First-principles data

KAlNb2O6 (space group P4/mmm), on the lattice of KScNb2O6 | optB86b-vdW | D(E) averaged from about 0.2 eV below to about 0.2 eV above EF: 0.214 states/eV per atom
ordered Si0.5Sn0.5 (space group I-4m2) | GGA-PBE | D(E) averaged from about 0.2 eV below to about 0.2 eV above EF: 0.420 states/eV per atom | mean Fermi velocity ⟨vF⟩: 12.02 10⁵ m/s
TiPd5 (space group F-43m) | r²SCAN | D(E) averaged from about 0.2 eV below to about 0.2 eV above EF: 0.731 states/eV per atom
NaSn2As2 (space group R-3m), +0.5% biaxial strain in the (0001) plane | GGA-PBEsol | D(E) averaged from about 0.2 eV below to about 0.2 eV above EF: 0.328 states/eV per atom | strain energy Es: 0.421 meV/atom | mean biaxial stress (tension positive): 0.516 GPa
CaCuSe2 (space group P4/mmm) | revPBE | D(E) averaged from about 0.2 eV below to about 0.2 eV above EF: 0.314 states/eV per atom | mean Fermi velocity ⟨vF⟩: 6.755 10⁵ m/s
Ti2AlC MAX phase (space group P63/mmc), at 3 GPa | r²SCAN | D(E) averaged from about 0.2 eV below to about 0.2 eV above EF: 0.321 states/eV per atom
LaRh3B (space group Pm-3m), +2.25% uniaxial strain along [001], other dimensions held | revPBE | D(E) averaged from about 0.2 eV below to about 0.2 eV above EF: 0.801 states/eV per atom | strain energy Es: 6.396 meV/atom | uniaxial stress σ (positive in tension): 5.481 GPa
HfTe2 (hafnium ditelluride) (space group P-3m1) | revTPSS | D(E) averaged from about 0.2 eV below to about 0.2 eV above EF: 0.291 states/eV per atom | mean Fermi velocity ⟨vF⟩: 5.212 10⁵ m/s
rock salt indium nitride, +1.5% biaxial strain in the (001) plane, other dimensions held | GGA-PBE (remark: doubtful) | D(E) averaged from about 0.2 eV below to about 0.2 eV above EF: 0.014 states/eV per atom
HfVO4 (space group Cmmm), at 2 GPa | GGA-PBEsol | D(E) averaged from about 0.2 eV below to about 0.2 eV above EF: 0.576 states/eV per atom | spin polarization near the Fermi level: 99.99 % | largest local spin magnetic moment μ_spin: 1.013 Bohr magnetons
Hf4NbN5 (space group I4/mmm) | GGA-PBE | D(E) averaged from about 0.2 eV below to about 0.2 eV above EF: 0.294 states/eV per atom
NbW2Al6 (space group C222) | GGA-PBEsol | D(E) averaged from about 0.2 eV below to about 0.2 eV above EF: 0.767 states/eV per atom
InBSb2 (space group P-4m2), -1.5% uniaxial strain along [001] | GGA-PBEsol (remark: doubtful) | D(E) averaged from about 0.2 eV below to about 0.2 eV above EF: 0.117 states/eV per atom
EuMn2P2 (space group P-3m1) | GGA-PBEsol | D(E) averaged from about 0.2 eV below to about 0.2 eV above EF: 0.868 states/eV per atom | spin polarization near the Fermi level: 39.49 % | largest local spin magnetic moment μ_spin: 6.400 Bohr magnetons
W2SiC (space group P4/mmm) | r²SCAN | D(E) averaged from about 0.2 eV below to about 0.2 eV above EF: 0.547 states/eV per atom | mean Fermi velocity ⟨vF⟩: 5.492 10⁵ m/s | Hill shear modulus: 88.65 GPa | VRH-averaged elastic modulus E: 238.6 GPa | second-order elastic constant C11: 368.5 GPa | second-order elastic constant C12: 277.5 GPa
CeMg2Si2-type BaPd2As2 | LAK | D(E) averaged from about 0.2 eV below to about 0.2 eV above EF: 0.307 states/eV per atom
VOBr, sheet, +1.5% biaxial strain in its plane | LDA | D(E) averaged from about 0.2 eV below to about 0.2 eV above EF: 0.824 states/eV per atom | spin polarization near the Fermi level: 91.42 % | largest local spin magnetic moment μ_spin: 1.839 Bohr magnetons | mean normal membrane stress (tension positive): 2.451 N/m
1T-PtSe2 (space group P-3m1) | vdW-DF-C09 | D(E) averaged from about 0.2 eV below to about 0.2 eV above EF: 0.270 states/eV per atom | mean Fermi velocity ⟨vF⟩: 4.372 10⁵ m/s | Hill shear modulus: 33.19 GPa | VRH-averaged elastic modulus E: 84.82 GPa | second-order elastic constant C11: 174.1 GPa | second-order elastic constant C12: 63.79 GPa
breithauptite (NiSb) (space group P63/mmc), +1% biaxial strain in the (0001) plane | GGA-PBEsol | D(E) averaged from about 0.2 eV below to about 0.2 eV above EF: 0.542 states/eV per atom | mean Fermi velocity ⟨vF⟩: 5.839 10⁵ m/s | strain energy Es: 2.203 meV/atom | mean biaxial stress (tension positive): 2.027 GPa
bismuth-IV, +1% biaxial strain in the (001) plane, other dimensions held | optB88-vdW | D(E) averaged from about 0.2 eV below to about 0.2 eV above EF: 0.523 states/eV per atom
Heusler ZrCu2Al (space group Fm-3m) | GGA-PBEsol | D(E) averaged from about 0.2 eV below to about 0.2 eV above EF: 0.306 states/eV per atom | mean Fermi velocity ⟨vF⟩: 7.345 10⁵ m/s
WMo6 (space group Fmmm), +2.25% biaxial strain in the (001) plane | LDA | D(E) averaged from about 0.2 eV below to about 0.2 eV above EF: 0.586 states/eV per atom
Eu2AgCuP2 (space group P-6m2) | SCAN (remark: doubtful) | D(E) averaged from about 0.2 eV below to about 0.2 eV above EF: 0.649 states/eV per atom | spin polarization near the Fermi level: 98.26 %
Hg2CuTi-type Mn2CoGe, -0.5% uniaxial strain along [001] | GGA-PBEsol (remark: doubtful) | D(E) averaged from about 0.2 eV below to about 0.2 eV above EF: 0.835 states/eV per atom | mean Fermi velocity ⟨vF⟩: 1.234 10⁵ m/s | spin polarization near the Fermi level: 97.01 % | largest local spin magnetic moment μ_spin: 2.647 Bohr magnetons | strain energy Es: 0.106 meV/atom | uniaxial stress σ (positive in tension): -0.618 GPa